compound, system, method, remark, result
clean p(2×2)-reconstructed Si0.5Ge0.5(100) surface with asymmetric dimers, "W atom (in F5W; bonded to 5 F, and to 2 Ge of the surface) of reacted WF6 (split into F5W (on Ge and Si) and F (on Si)), adsorbate coverage of 0.82 per nm²", PBEsol ΔSCF on r2SCAN+rVV10 geometries, "not checked against measurements; one random arrangement of the alloy; other products may be lower; less sure, as electrons probably drifted into a level that the hole pulls down; less sure for a transition metal in a compound", W 4f7/2 BE shift from W with 6 bonded F neighbors in WF6 vapor -5.89 eV
clean TiN(100) surface, "W atom (in Cl4W; bonded to 4 Cl, and to N of the surface) of the adsorbed product of the step WCl5 → WCl4* + Cl*, adsorbate coverage of 0.86 per nm²", r2SCAN ΔSCF on r2SCAN+rVV10 geometries, not checked against measurements; may be in another magnetic state; the product may have lower forms; less sure for a transition metal in a compound, "W 4f7/2 BE shift from W with 6 bonded F neighbors in WF6 vapor (WF of the adsorbate-free surface added) -11.31 eV; initial-state W 4f7/2 binding energy shift (vs. W bound to 6 F in gaseous WF6, work function of the adsorbate-free surface added) -6.73 eV; final-state (FS) term of the W 4f7/2 CLS (ref. W bound to 6 F in WF6 gas, adsorbate-free surface WF added) -4.58 eV"